| crystal | symmetry | theory | result |
|---|---|---|---|
| CuAl₇W₁₂O₄₈ | P1 | r²SCAN | bulk modulus 33 GPa |
| Ni5GeAs | P63cm | r²SCAN | density 9.03 g/cm³; energy above competing phases 25 meV/atom; cohesive energy 4.51 eV/atom; states at Fermi level 0.67 per eV per atom |